{"compound": "Bi4O4Cl3Br", "space_group": "Amm2", "system": "biaxial ε_∥ = -1.5%, (001) plane", "method": "vdW-DF2", "CBM effective mass [m_0]": 0.39}
{"compound": "K2LiVS4 (potassium lithium vanadium sulfide)", "space_group": "Fddd", "method": "DFT-r2SCAN", "CBM effective mass [m_0]": 1.72}
{"compound": "rutile-type NiF2", "method": "PBE+U", "CBM effective mass [m_0]": 0.48}
{"compound": "YAl2InN4 (yttrium aluminum indium nitride)", "space_group": "Cmmm", "method": "DFT-PBEsol", "CBM effective mass [m_0]": 0.15}
{"compound": "KAsF6", "space_group": "R-3", "method": "r2SCAN+rVV10", "CBM effective mass [m_0]": 0.88}
{"compound": "LaZrNO2", "space_group": "Pmma", "method": "mBJ", "CBM effective mass [m_0]": 1.66}
{"compound": "W2Mo2S7Se", "space_group": "Pm", "system": "biaxial ε_∥ = -1.6%, (001) plane", "method": "vdW-DF2", "remark": "doubtful", "CBM effective mass [m_0]": 0.73}
{"compound": "NaBiHf2O6 (sodium bismuth hafnium oxide)", "space_group": "P4mm", "method": "PW91", "CBM effective mass [m_0]": 0.97}
{"compound": "Cs2NaLaCl6 (cesium sodium lanthanum chloride)", "space_group": "P4/mmm", "method": "DFT-PBEsol", "CBM effective mass [m_0]": 2.67}
{"compound": "CaSrTi2O6 (calcium strontium titanium oxide)", "space_group": "P4mm", "method": "DFT-PBEsol", "remark": "doubtful", "CBM effective mass [m_0]": 0.64}
{"compound": "BiSbS3", "space_group": "C2", "system": "+3% biaxial strain in the (001) plane", "method": "optB88-vdW", "CBM effective mass [m_0]": 0.37}
{"compound": "ZnCdSSe", "space_group": "Pm", "system": "+2% axial strain along [010] at fixed cross-section", "method": "GLLB-SC", "CBM effective mass [m_0]": 0.14}
{"compound": "ScTlS2 (scandium thallium sulfide)", "space_group": "P6_3/mmc", "system": "biaxial ε_∥ = -1.2%, (10-10) plane", "method": "DFT-PBE", "remark": "doubtful", "CBM effective mass [m_0]": 0.45}
{"compound": "Zn3S2Se", "space_group": "P3m1", "method": "GLLB-SC", "CBM effective mass [m_0]": 0.17}
{"compound": "YInF6 (yttrium indium fluoride)", "space_group": "P4/mmm", "system": "biaxial ε_∥ = -1.5%, (110) plane", "method": "DFT-PBEsol", "CBM effective mass [m_0]": 0.57}
{"compound": "elpasolite Cs2KInF6", "system": "shear strain of +1.5% between the [110] and [001] directions", "method": "DFT (LDA)", "CBM effective mass [m_0]": 0.67}
{"compound": "Na5AuO2S", "space_group": "P4/mmm", "system": "-0.8% biaxial strain in the (001) plane", "method": "DFT-PBE", "CBM effective mass [m_0]": 0.47}
{"compound": "MoSSe", "space_group": "P-6m2", "system": "shear strain of +2.25% between the [11-20] and [1-100] directions", "method": "PBE+rVV10L", "CBM effective mass [m_0]": 0.63}
{"compound": "CdZnAl4O8 (cadmium zinc aluminum oxide)", "space_group": "F-43m", "method": "PBE+D3(BJ)", "CBM effective mass [m_0]": 0.32}
{"compound": "GeC7", "space_group": "P-43m", "method": "DFT-PBE", "CBM effective mass [m_0]": 0.43}
{"compound": "MgS (magnesium sulfide)", "space_group": "P6_3mc", "system": "biaxial ε_∥ = -2%, (0001) plane", "method": "DFT-PBEsol", "CBM effective mass [m_0]": 0.26}
{"compound": "SnGeSSe", "space_group": "R3m", "method": "DFT-r2SCAN", "remark": "doubtful", "CBM effective mass [m_0]": 0.27}
{"compound": "SiO2", "space_group": "P6_222", "system": "+1% (0001) biaxial strain, out-of-plane dimension fixed", "method": "DFT-PBEsol", "CBM effective mass [m_0]": 0.52, "experiment": "SiO2 (amorphous): electron mass = 0.5 m_e (film, tunnelling effective mass, thermally grown thin oxide, Fowler-Nordheim tunnelling)"}
{"compound": "LiMg6GaO8 (lithium magnesium gallium oxide)", "space_group": "P4/mmm", "system": "+1% axial strain in the [110] direction", "method": "MS2", "CBM effective mass [m_0]": 0.42}